Computed values

Formula, Space group, System, Method, Remark, Result
alpha-BiB3O6, C2, holes, HSE06+SOC, -, "Seebeck coefficient (1e+18 cm⁻³ doping, 600 K) 710 μV K⁻¹; Seebeck coefficient (1e+19 cm⁻³ doping, 600 K) 511 μV K⁻¹; Seebeck coefficient (1e+20 cm⁻³ doping, 600 K) 314 μV K⁻¹; Seebeck coefficient (1e+21 cm⁻³ doping, 600 K) 128 μV K⁻¹"
Mg2InSbN4, Pmn21, -, DFT (r2SCAN), without LO-TO splitting, highest-frequency Γ mode without LO–TO splitting 708 cm-1
hexagonal yttrium niobium nitride (YNbN2), P6_3/mmc, -, r²SCAN+SOC, "The undoped crystal's own electrons and holes change the coefficient by 10 μV/K or more up to 10¹⁸ per cm³ at 300 K, up to 10¹⁹ at 600 K and up to 10²⁰ at 900 K, and the second set's often at heavier doping and lower temperature too. Those values, of which some even have their sign reversed, hang on the gap, and on giving electrons and holes the same relaxation time. r2SCAN usually makes a gap too narrow. HSE06 gives these bands a gap of 0.35 eV", ratio of a-axis electrical conductivity to relaxation time at 300 K without doping 0.58 ×10¹⁸ per Ω m s; ratio of a-axis electrical conductivity to relaxation time at 600 K without doping 2.6 ×10¹⁸ per Ω m s; ratio of a-axis electrical conductivity to relaxation time at 900 K without doping 5.3 ×10¹⁸ per Ω m s; intrinsic c-axis conductivity normalised by the relaxation time τ at 300 K 0.24 ×10¹⁸ per Ω m s; intrinsic c-axis conductivity normalised by the relaxation time τ at 600 K 1.3 ×10¹⁸ per Ω m s; intrinsic c-axis conductivity normalised by the relaxation time τ at 900 K 3.1 ×10¹⁸ per Ω m s
orthorhombic Co2(SeO3)F2, Pnma, -, r²SCAN+U, -, pressure coefficient of the highest-frequency mode 3.6 cm-1/GPa; γi of the highest-frequency mode 0.35; lowest Grüneisen parameter among modes from 50 cm-1 upward 0.0; elastic bulk modulus 80 GPa
triclinic lithium tantalum oxide (Li8Ta2O9), P-1, -, DFT (r2SCAN), -, electronic part of the relative permittivity (εel) 3.46; ionic permittivity 13.1; index of refraction 1.86; birefringence 0.046; sub-bandgap reflectance 0.090; high-frequency polarizability α∞ 19.3 Å³ per formula unit
tetragonal niobium cobalt gallium antimonide (Nb2Co2GaSb), I-42d, -, r²SCAN+SOC, "The undoped crystal's own electrons and holes change the coefficient by 10 μV/K or more up to 10¹⁹ per cm³ at 900 K, and the second set's often at heavier doping and lower temperature too. Those values hang on the gap, and on giving electrons and holes the same relaxation time. HSE06 gives these bands a gap of 1.22 eV", intrinsic S at T = 600 K (DOS scattering model) 156 μV K⁻¹; intrinsic S at T = 900 K (DOS scattering model) 37 μV K⁻¹
3R-MoSeS, -, -, r²SCAN+rVV10 and r²SCAN, signs depend on the cell's orientation, piezoelectric stress constant (e15) -0.03 C/m²; piezoelectric stress constant (e22) -0.53 C/m²; piezoelectric stress constant (e31) -0.02 C/m²; piezoelectric stress constant (e33) -0.19 C/m²
BiSb3Te6, R3m, -, HSE06+SOC, -, intrinsic carrier concentration at 300 K 6.3e+17 per cm³; intrinsic carrier concentration at 600 K 7e+18 per cm³; intrinsic carrier concentration at 900 K 2.2e+19 per cm³
monoclinic lead zirconium titanium oxide (Pb4Zr3TiO12), Pm, -, DFT (r2SCAN), signs depend on the cell's orientation, r33 (electronic contribution) 0.71 pm/V; r62 (electronic contribution) -0.80 pm/V; r21 (electronic contribution) -0.77 pm/V; r53 (electronic contribution) -0.58 pm/V; r11 (electronic contribution) -0.09 pm/V; r42 (electronic contribution) -0.10 pm/V
monoclinic zirconium tin fluoride (ZrSnF6), P2/c, holes, r²SCAN+SOC, -, maximum PF/τ at 300 K with a Seebeck coefficient of at least 100 μV/K in magnitude 6.9 ×10¹⁰ W/(m K² s)
monoclinic Bi3AsS3, P2_1/m, -, r²SCAN+SOC, "The undoped crystal's own electrons and holes change the coefficient by 10 μV/K or more up to 10¹⁹ per cm³ at 300 K, up to 10²⁰ at 600 K and up to 10²⁰ at 900 K, and the second set's often at heavier doping and lower temperature too. Those values hang on the gap, and on giving electrons and holes the same relaxation time. r2SCAN usually makes a gap too narrow. HSE06 gives these bands a gap of 0.05 eV", intrinsic σ/τ at 300 K 1.0 ×10¹⁸ per Ω m s; intrinsic σ/τ at 600 K 3.8 ×10¹⁸ per Ω m s; intrinsic σ/τ at 900 K 7.8 ×10¹⁸ per Ω m s
yellow-phase RbSnI3, -, -, r²SCAN+rVV10, without LO-TO splitting, highest-frequency Γ mode without LO–TO splitting 144 cm-1
orthorhombic strontium lutetium copper sulfide (SrLuCuS3), Cmcm, -, DFT (r2SCAN), has imaginary modes, phonon ω_min (imaginary modes negative) -12 cm-1; phonon cutoff frequency 308 cm-1
cubic barium platinum germanide (BaPtGe), P2_13, -, PBEsol+SOC, -, electron–phonon coupling constant λ 0.20; partial λ of the lowest three phonon branches relative to λ_tot 16 %; Tc 0.00 K; Tc (anisotropic) 0.00 K; Sommerfeld constant γ including the electron-phonon factor (1 + λ) 1.9 mJ/(K² mol of formula units); density of states at the Fermi level for both spins 0.22 per eV per atom
rhombohedral cadmium sulfide (CdS), R3m, electrons in the conduction band, HSE06+SOC, -, "Seebeck coefficient (1e+18 cm⁻³ doping, 900 K) -416 μV K⁻¹; Seebeck coefficient (1e+19 cm⁻³ doping, 900 K) -226 μV K⁻¹; Seebeck coefficient (1e+20 cm⁻³ doping, 900 K) -81 μV K⁻¹"
orthorhombic SrZn(AsO4)(OH), P2_12_12_1, -, DFT (r2SCAN), without LO-TO splitting, highest-frequency Γ mode without LO–TO splitting 3494 cm-1
Lu2GeO5, P21/c, -, DFT (r2SCAN), -, root-mean-square displacement of Lu along one axis at 0 K 0.030 Å; root-mean-square displacement of Ge along one axis at 0 K 0.034 Å; root-mean-square displacement of O along one axis at 0 K 0.056 Å
tetragonal LaSF, P4/nmm, 600 K, DFT (r2SCAN), -, median mean free path Λ of thermal energy carriers 9.2 nm; median velocity of the phonons responsible for heat conduction 2.6 km s⁻¹; median relaxation time of heat-carrying phonons 3.1 ps
Bi3InO6, R-3, -, DFT (r2SCAN), -, static relative permittivity 24.0
monoclinic Sr2Ni(SeO3)2Cl2, P2_1/c, -, r²SCAN+U, -, root-mean-square displacement of strontium atoms along a at 298 K 0.113 Å; rms displacement of Sr along the b axis at 298 K 0.098 Å; rms displacement of Sr along c at 298 K 0.104 Å; root-mean-square displacement of nickel atoms along a at 298 K 0.076 Å; rms displacement of Ni along the b axis at 298 K 0.097 Å; rms displacement of Ni along c at 298 K 0.090 Å
hexagonal barium iron niobium oxide (Ba2FeNbO6), P6_3/mmc, -, r²SCAN+U, -, average on-site force constant of Ba 106 N/m; average on-site force constant of Fe 229 N/m; average on-site force constant of Nb 428 N/m; average on-site force constant of O 162 N/m
rhombohedral hafnium aluminum carbide (Hf5Al2C3), R-3m, -, DFT (r2SCAN), -, average Hf vibrational frequency ωav 151 cm-1; average Al vibrational frequency ωav 206 cm-1; average C vibrational frequency ωav 584 cm-1
monoclinic RhSi3P3, P2_1, -, HSE06+SOC, -, intrinsic carrier concentration at 900 K 4.2e+15 per cm³
rhombohedral barium lanthanum yttrium sulfide (Ba3LaYS6), R-3c, 300 K, r²SCAN+rVV10, -, lattice thermal conductivity κL in the a direction 1.4 W/(m K); LTC along the b-axis 1.4 W/(m K); phonon thermal conductivity parallel to c 2.3 W/(m K)